Crystal & System & Functional & Remark & Smallest interatomic distance between non-bonded adsorbate Zn and surface As atoms [Å] & Maximum change in Zn–C bond length upon adsorption [Å] \\
\hline
ZnEt2 adsorbed on GaAs(100)-(2×2), ending in As-S pairs & coverage 0.78 per nm², intact & r2SCAN+rVV10 & at best metastable, as a reacted form is lower in r2SCAN+rVV10 & 3.12 & 0.015 \\